Compound  Symmetry  Case  Theory  Remark  Result
MoSi2(110) surface step SiBr2Cl(a) → SiBrCl(a) + Br(a) (tetragonal phase, Mo/Si-terminated)  -  -  r²SCAN+rVV10//rev-vdW-DF2  the same calculation in rev-vdW-DF2 missed its lab check  activation energy from the adsorbed reactant 0.18 eV
a single Sn adatom on Mo(110), with half a layer of O in threefold hollows (2×1)  -  unreacted with the surface  PBEsol  the same calculation in r2SCAN+rVV10 missed its lab check; the program warned about an electronic state  adatom binding energy Eb, free-atom reference (positive = bound) 3.69 eV
CoCp(CO)2 adsorbed on Si(111), with one Cl on each top Si atom  -  coverage 0.87 per nm², intact  RPBE-D3//r²SCAN+rVV10  not checked against measurements  adsorption energy, defined as E(adsorbate/surface) − E(surface) − E(free adsorbate) -0.39 eV
reaction Ru(cymene)(tmm)* → Ru(cyclo[C(C(CH3)2)CHCHC(CH3)CHCH])(tmm)* + H* on Ru(0001) precovered with 1.9 tmm per nm²  -  1.59 nm² cell, cymene: p-cymene, tmm: trimethylenemethane  harmonic transition-state theory on rev-vdW-DF2  this method missed its lab check on clean surfaces' barriers; the barrier may be too high, as the path starts above the reactants' lowest state; may be too fast, as any rise to the separated fragments isn't counted  log10 of the forward rate constant in s⁻¹ at 200 °C 3.6; log10 of the forward rate constant in s⁻¹ at 300 °C 5.0; log10 of the forward rate constant in s⁻¹ at 400 °C 6.1
reaction Ni(iPr-amd)2* → Ni(iPr-amd)* + iPr-amd* on Ni/Si-terminated NiSi(111) precovered with 3.9 CH3 per nm²  -  1.54 nm² cell, iPr-amd: N,N'-diisopropylacetamidinate  r²SCAN+rVV10//rev-vdW-DF2  the same calculation in rev-vdW-DF2 missed its lab check on clean surfaces' barriers; an adsorbed state may be short-lived; the surface itself rearranges; the layer rearranges into a higher form than its reference, and a lower one may exist; a lower path may have been missed  activation energy from the adsorbed reactant 0.20 eV
AlAs  #216  sheared along [-1-12] on (111), cell otherwise free to relax  RPBE  -  Cauchy shear stress at 1.4% shear strain 0.47 GPa; Cauchy shear stress at 3.5% shear strain 1.20 GPa; Cauchy shear stress at 7% shear strain 2.51 GPa; Cauchy shear stress at 10.5% shear strain 3.89 GPa; Cauchy shear stress at 14% shear strain 5.33 GPa; Cauchy shear stress at 17.5% shear strain 6.76 GPa
zinc-blende Si0.5Ge0.5  -  substitutional Co impurity at the Si site, an ordered alloy, charge -2, spin 3/2, about Td symmetry, nucleus: Si with 4 Ge at 2.40 to 2.41 Å, 5.53 Å from the atom with the most spin, mean of 6 alike  r²SCAN on HSE06 geometries  the isotropic part lacks core polarization  isotropic HFCC of ²⁹Si -0.65 MHz; silicon-29 dipolar hyperfine coupling constant (A∥ − A_iso)/2 -0.08 MHz
shorted metal-ferroelectric-metal structure of Pca2_1 ZrO2(001) with Pd(111) as top and bottom electrodes  -  film: 8 cation layers, single domain, electrodes: FCC Pd strained to film, interfaces: abrupt, polarization reference: cubic fluorite  spin-polarized r²SCAN+rVV10 on geometries relaxed without spin  the same calculation in r2SCAN+rVV10 missed its lab check; the electrode is strained by up to 5.9%; includes any change in the interface's bonding  ferroelectric modulation of the electron barrier height (polarisation away from minus towards the electrode) -0.67 eV
AlN  -  substitutional O impurity at the N site complexed with a substitutional Hf impurity at the Al site, charge 0, atom: O with 3 Al at 1.79 to 2.03 Å and 1 Hf at 2.11 Å, part of the defect  r²SCAN ΔSCF  such values missed their lab check  O 1s core-level binding energy shift relative to substitutional O on the N site in charge state +1 -2.28 eV; initial-state O 1s binding-energy shift with respect to the O_N defect with charge +1 -2.29 eV; O 1s XPS shift due to final-state effects (referenced to oxygen substituting for nitrogen in the +1 charge state) 0.01 eV
SiH2(NHtBu)2 adsorbed on a free monolayer of MoS2, with one top S in 16 missing  -  adsorbed as the whole molecule, 0.72 per square nanometre  HSE06-D3//r²SCAN+rVV10  not checked against measurements  adsorption energy, defined as E(adsorbate/surface) − E(surface) − E(free adsorbate) -0.99 eV
amorphous In-Zn oxide (In:Zn = 1:3)  -  Zn atom (neighbours O at 1.95, 1.99 and 2.07 Å; H at 1.62 Å; nearest metal Zn at 2.74 Å; 1.62 Å from the defect) at an O vacancy with one H 3.2 Å away (charge -1; as H on metal; the missing O was bonded to 4 Zn; the metals nearest to the vacant site are Zn at 1.5 Å, Zn at 1.6 Å, Zn at 2.0 Å, Zn at 2.7 Å and Zn at 3.2 Å)  r2SCAN  not checked against measurements; a learned potential made the glass; it may ionize in a larger cell; metals trap two of the electrons, and in HSE06 such forms are almost never as stable as charge +1; without the cell's charged background, about 0.2 eV higher per unit of positive charge; with the core hole its sign may differ  initial-state zinc 1s core-electron binding energy minus its mean value in the film without defects 0.58 eV; initial-state Zn 1s core-level binding energy shift relative to the same atom in the defect-free structure 0.47 eV
gaseous AsCl2(NiPr2)  -  name: dichloro(diisopropylamino)arsine  ωB97M-V//ωB97X-D3(BJ)  -  weight of N-centered 2p orbitals in the vertical-ionization hole orbital 67 %; weight of C-centered 2p orbitals in the vertical-ionization hole orbital 15 %; weight of Cl-centered 3p orbitals in the vertical-ionization hole orbital 9 %; root-mean-square radius of the orbital emptied on vertical ionisation 1.8 Å